Calculated properties

According to DFT (PBEsol), a neutral Cu vacancy in CeCu2Si2 (I4/mmm) (25-atom cell, from the pure elements) has a formation energy E_f of 1.29 eV.